DFT results

Compound & Space group & System & Functional & Remark & Result \\
\hline
non-crystalline HfO2 with 6.7 surface OH groups per square nanometer & - & reaction EtSH → SEt* + H* (by S-H scission; EtSH = ethanethiol), 1.19 nm² of surface per supercell & r2SCAN+rVV10 & one patch of a glass that a learned potential made; other bonds change too & dTS(H–O) of the bond formed in the reaction 1.31 Å; dTS(S–Hf) of the bond formed in the reaction 2.81 Å; S–H separation at the saddle point for the bond that breaks 1.58 Å; lower limit of the transition-state imaginary frequency 631 cm⁻¹ \\
non-crystalline In–Ga–Zn oxide with [In]:[Ga]:[Zn] = 4:2:3 & - & O atom (bonded to 1 In and 2 Ga at 1.84 to 2.12 Å), defect-free quenched configuration #5 & HSE06 on r2SCAN geometries & such values missed their lab check; a learned potential made the glass & ¹⁷O quadrupole coupling C_Q (eQV_zz/h) 5.58 MHz \\
TiSi (titanium silicide) & Pnma, no. 62 & - & RPBE on rescaled r2SCAN geometries & not checked against measurements & bulk ballistic G/A along [001] (T = 300 K) 0.235 ×10¹⁵ S/m² \\
gas-phase reaction Co(iPr-amd)2 → Co(iPr-amd)(CH3) + CH3CH(CH3)NCNCH(CH3)CH3 & - & iPr-amd: N,N'-diisopropylacetamidinate & transition-state theory on ωB97M-V//PBE0-D3(BJ) with Lindemann falloff & this method missed its lab check on main-group rates; the saddle lies below the separated products; a bond opens before this saddle, over an unknown barrier & log10 of the upper-bound first-order rate constant (s⁻¹) at 300 °C under 100 Pa of N2 -8.3 \\